First-principles data

Within r2SCAN, In3AlN4 [R-3m] is found to have a lattice parameter along the a axis of 3.188 Å, a lattice constant c of 31.52 Å, a ρ of 7.677 g/cm^3 and a mean nearest-neighbor separation of 2.237 Å.